Computed values

| compound | space group | system | theory | remark | density of states within about 0.4 eV of the Fermi level [states/eV per atom] |
|---|---|---|---|---|---|
| MoWTaSe6 | Cm | neutral Se vacancy (V_Se) (site 1 of 6), calculated in a cell of 27 atoms | rVV10 | - | 0.447 |
| Sc6Y2O | Fm-3m | F at the O position (F_O), 1 out of 4 | hybrid DFT (HSE06) | - | 1.164 |
| NbVRu2 | P4/mmm | neutral Nb vacancy, 32-atom cell | TM | - | 0.943 |
| Zn3Pt2Sc | P6/mmm | neutral Zn vacancy (V_Zn), calculated in a cell of 36 atoms | r2SCAN+SOC | - | 0.427 |
| PdRuYSi2 | I-4m2 | - | HSEsol | - | 0.307 |
| Zn2AgMg4Sr | R-3m | Au at the Ag position (Au_Ag), 1 out of 4 | DFT (PBEsol) | - | 0.430 |
| InCuAg4 | Cm | - | r2SCAN+D3(BJ)-ATM | - | 0.271 |
| MgRh3B | Pm-3m | neutral B vacancy, 35-atom cell | DFT (PBEsol) | - | 0.863 |
| Zn2AuY3 | P4/mmm | neutral Zn vacancy (V_Zn), calculated in a cell of 24 atoms | DFT-LDA | - | 0.855 |
| Sr3ScIn12 | P4/mmm | - | r2SCAN+D3(BJ)-ATM | - | 0.477 |
| HfCrCo | Amm2 | - | vdW-DF-C09 | - | 1.125 |
| Ca6VO8 | I4/mmm | neutral O vacancy (5-fold site), 30-atom cell | DFT (PBEsol) | doubtful: the average over energy may be far from the value at the Fermi level itself, and can even change the other way | 0.257 |
| AlGa2N2As | P3m1 | S at the As position (S_As) (next to 1 Al and 3 Ga), S doping level: 25% | r2SCAN+SOC | doubtful: the cells may differ in a second way, such as a distortion that only some of them made, so their differences needn't come from the stated change | 0.128 |
| HfNb7Al2C6 | P3m1 | B substituting for C (site 6 of 6), 16.7% B | DFT (PBEsol) | - | 0.253 |
| Zr2Si | I4/mcm | Y at the Zr position (Y_Zr), Y doping level: 25% | DFT (r2SCAN) | - | 0.844 |
| In5Al3Pd2Ce | Cm | - | DFT (PBEsol) | doubtful | 0.894 |